DFT results

| compound | symmetry | system | theory | result |
|---|---|---|---|---|
| N2 Sc3 Ti1 | P63/mmc | under 6 GPa | PBEsol+DMFT | largest lasting moment of a d shell in the paramagnet 0.435 μB; largest instantaneous moment of a d shell 1.709 μB; mass enhancement of the quasiparticles 1.268 |
| Co2 Ga3 Zr3 | P-62m | applied [1-100]–[0001] shear of +6.75% | PBEsol+DMFT | largest lasting moment of a d shell in the paramagnet 0.130 μB; largest instantaneous moment of a d shell 1.427 μB; mass enhancement of the quasiparticles 1.144 |
| Nb2 Pt3 S8 | P-3m1 | - | PBEsol+DMFT | largest lasting moment of a d shell in the paramagnet 0.000 μB; largest instantaneous moment of a d shell 1.650 μB |
| In1 Mg1 Ni1 Pt1 | F-43m | - | PBEsol+DMFT | largest lasting moment of a d shell in the paramagnet 0.134 μB; largest instantaneous moment of a d shell 0.925 μB; mass enhancement of the quasiparticles 1.308 |
| Fe5 Mn2 Ti1 | I4/mmm | under 10 GPa | PBEsol+DMFT | largest lasting moment of a d shell in the paramagnet 0.608 μB; largest instantaneous moment of a d shell 2.029 μB; mass enhancement of the quasiparticles 1.787 |
| Zr3Nb3Ir2 | Pmm2 | on the lattice of Ti3Nb3Ir2 | PBEsol+DMFT | largest lasting moment of a d shell in the paramagnet 0.078 μB; largest instantaneous moment of a d shell 1.724 μB; mass enhancement of the quasiparticles 1.042 |
| Ge2 Mo3 Si1 Zr3 | P-62m | - | PBEsol+DMFT | largest lasting moment of a d shell in the paramagnet 0.288 μB; largest instantaneous moment of a d shell 1.778 μB; mass enhancement of the quasiparticles 1.162 |
| Co2 Ni2 Ru1 | C2/m | - | PBEsol+DMFT | largest lasting moment of a d shell in the paramagnet 0.807 μB; largest instantaneous moment of a d shell 1.637 μB; mass enhancement of the quasiparticles 2.065 |
| Cu1 P1 Pd1 S1 Se1 | Cmc21 | cell parameters taken from PdCuAsSeS | PBEsol+DMFT | largest lasting moment of a d shell in the paramagnet 0.039 μB; largest instantaneous moment of a d shell 0.920 μB; mass enhancement of the quasiparticles 1.020 |
| Co7 W1 | Fm-3m | under biaxial strain of +2% in the (001) plane, other dimensions fixed | PBEsol+DMFT | largest lasting moment of a d shell in the paramagnet 0.987 μB; largest instantaneous moment of a d shell 1.703 μB; mass enhancement of the quasiparticles 1.973 |
| Co1 Ga4 Mn3 Y2 | P-4m2 | cell parameters taken from Y2Mn3CoSi4 | PBEsol+DMFT | largest lasting moment of a d shell in the paramagnet 2.684 μB; largest instantaneous moment of a d shell 3.081 μB |
| Ba1 Bi1 O6 Rh1 | P-31c | - | PBEsol+DMFT | largest lasting moment of a d shell in the paramagnet 1.272 μB; largest instantaneous moment of a d shell 1.834 μB |